When Ta2FeNiSn2 (space group I-42d) is calculated with r2SCAN, the r²SCAN bandgap excluding SOC is 0.63 eV.